Computed values

compound, case, method, remark, isotropic ⁶⁹Ga hyperfine coupling a [MHz], axial ⁶⁹Ga hyperfine coupling b (A∥ = a + 2b) [MHz]
GaN, "defect pair of the Ga vacancy and a Mn substitutional on Ga (V_Ga–Mn_Ga), charge -2, spin 3/2, about Cs symmetry, nucleus: Ga with 4 N at 1.94 to 1.95 Å, 3.2 Å from the atom with the most spin, mean of 2 alike, the higher in isotropic coupling's size of 2 such", PBEsol on HSE06 geometries, may be spin-contaminated; the isotropic part lacks core polarization, 22.5, 1.61